formula & symmetry & functional & remark & result \\
\hline
orthorhombic MnGaB & Imma, orthorhombic & r²SCAN & - & energy of formation -0.26 eV per atom \\
cubic CuFeRh4O8 & F-43m, cubic & r²SCAN+U & - & largest atomic moment 3.76 μB; magnetisation 0.38 T; lead of parallel spins over the best other order 2.8 meV per magnetic atom \\
triclinic Li2V2P6O18·14H2O & P1, triclinic & r²SCAN+U & the magnetic order is undecided & net moment 0.04 μB per atom \\
orthorhombic GdTaB4 & Pbam, orthorhombic & r²SCAN & - & volume 11.1 Å³ per atom \\